Ga1 In3 S2 Se2 [Pm] | PBE+D3 (remark: doubtful: it includes the strain energy of another functional's geometry) | ΔE_mix vs. Pm In₃GaSe₄ and Pm In₃GaS₄ 6.273 meV per atom